r2SCAN+rVV10 run on Mg4ON2 [Fd-3m] finished: net magnetization = 0.00 μ_B/atom
hybrid DFT (HSE06) run on La3Y5O12 [Pm] finished: net magnetization = 0.00 μ_B/atom